Calculated properties

Sc5Ga3 (P63/mcm) was studied in r2SCAN, where its N(EF) equals 1.06 per eV per atom. Within r2SCAN, TaW4Mo3 (Pmmm) is found to have an Im ε_inter at ħω = 3 eV of 24 and an Im ε_inter at ħω = 5 eV of 23.